Simulation summary

Q: What does SevenNet-l3i5 (machine-learned potential) give for MgCo4Sn6 in I-42m?
A: The bulk modulus K is 87 GPa.

Q: What does optB86b-vdW give for the neutral La vacancy in La₂MgSi₂ in P4/mbm, #127 (30-atom supercell, elemental reference states) (remark: doubtful: it includes the strain energy of another functional's geometry)?
A: The defect formation enthalpy ΔHf is 4.13 eV.

Task: estimate the DFT (r2SCAN) result for Al₃Ru₅Ta₂ in P1̄, #2.
Answer: N(E) within ~0.4 eV of EF 0.377 states/eV per atom

Q: What does EV93 give for the (010) surface of Sc6SiS5 in C2/m (16.5 Å film)?
A: The N(E) within ~0.2 eV of EF is 0.516 states/eV per atom.

Q: What does DFT (LDA) give for Cd at the Li position (6-fold site) in CrLi₂Cl₄ in C2/c, #15 (1/8 substitution) (remark: not the ground state)?
A: The total magnetization of the cell is 17 μ_B and the maximum site-projected spin moment is 3.941 μ_B.

Task: estimate the HSE12 result for ThSe2Cl2 in C2/m.
Answer: electron effective mass m* 0.42 mₑ

Q: What does hybrid DFT (HSE06) give for Te at the In position in BiIn in P4/nmm, #129 (1/16 substitution)?
A: The N(E) within ~0.4 eV of EF is 0.283 states/eV per atom.

Task: estimate the r2SCAN+D3(BJ) result for an ultrathin sheet of PdNa₂Cl₆ in R3̄, #148 (N = 3 layers).
Answer: energy of cleavage 0.25 J/m^2